First-principles data

- Bi3ScS6 (R-3): r2SCAN+rVV10 percent change of axes for 1 percent of volume (a) 0.43, percent change of axes for 1 percent of volume (c) 0.14
- PbSnS3 (Pnma): r2SCAN+rVV10 percent change of axes for 1 percent of volume (a) 0.60, percent change of axes for 1 percent of volume (b) 0.13, percent change of axes for 1 percent of volume (c) 0.27
- ScIn3S6 (R3): DFT-r2SCAN percent change of axes for 1 percent of volume (a) 0.30, percent change of axes for 1 percent of volume (c) 0.40
- MgCd4S5 (R3m): r2SCAN+rVV10 percent change of axes for 1 percent of volume (a) 0.34, percent change of axes for 1 percent of volume (c) 0.33
- RhHg2 (P4/mmm): DFT-r2SCAN percent change of axes for 1 percent of volume (a) 0.38, percent change of axes for 1 percent of volume (c) 0.24
- Ge4SeS3 (Pm): r2SCAN+rVV10 percent change of axes for 1 percent of volume (a) 0.05, percent change of axes for 1 percent of volume (b) 0.15, percent change of axes for 1 percent of volume (c) 0.81
- TaNbO5 (Pnma): DFT-r2SCAN percent change of axes for 1 percent of volume (a) 0.34, percent change of axes for 1 percent of volume (b) 0.21, percent change of axes for 1 percent of volume (c) 0.45
- PdPS (Pbcn): r2SCAN+rVV10 percent change of axes for 1 percent of volume (a) 0.85, percent change of axes for 1 percent of volume (b) 0.07, percent change of axes for 1 percent of volume (c) 0.08